compound & space group & system & method & remark & result \\
\hline
W & Pm-3n, #223 & Si_i migration & optB86b-vdW on r²SCAN geometries & not checked against measurements; activation energies built on it missed their lab check & migration barrier (in all three dimensions) 0.25 eV \\
C1 W1 & P-6m2, #187 & vacancy-mediated migration of Be, replacing tungsten, with a tungsten-site vacancy as its partner & DFT-r2SCAN & not checked against measurements; activation energies built on it missed their lab check & migration barrier (within the (001) plane) 3.37 eV; upper bound on the migration barrier (in all three dimensions) 4.26 eV; top of the highest hop in which the guest moves (above the lowest guest-vacancy pair) 0.68 eV \\